1. alpha-Al2O3, nitrogen atom occupying an oxygen lattice site neighboring an aluminum monovacancy (NO–VAl), charge -3, spin 1/2, about C1 symmetry, nucleus: Al with 6 O at 1.91 to 1.92 Å, part of the defect, 3.71 Å from the atom with the most spin: PBEsol on HSE06 geometries ²⁷Al nuclear quadrupole coupling constant (NQCC) 3.78 MHz, net unpaired spin inside the atomic Voronoi polyhedron 0.000 electrons
2. wurtzite AlN, phosphorus atom occupying a nitrogen lattice site (PN), charge +3, spin 1/2, about C1 symmetry, nucleus: Al with 4 N at 1.87 to 1.91 Å, 4.97 Å from the atom with the most spin: r2SCAN on HSE06 geometries (remark: a lower, rearranged state exists) ²⁷Al nuclear quadrupole coupling constant (NQCC) -3.57 MHz, net unpaired spin inside the atomic Voronoi polyhedron 0.008 electrons